* bare CoSi2(111), ending in a Si-Co-Si trilayer, C atom (bonded to 3 H and S) of intact adsorbed MeSH, coverage 0.91 per nm²: r2SCAN+rVV10 bond length C-H 1.09 Å, bond length C-S 1.82 Å, height above the adsorbate-free surface's top heavy atom 2.8 Å
* gaseous bis(1-dimethylamino-2-methyl-2-propoxo)nickel (Ni(dmamp)2), C atom (bonded to 3 H and C; one of 4 alike), free molecule: r2SCAN+rVV10 bond length C-H 1.09 Å, bond length C-C 1.53 Å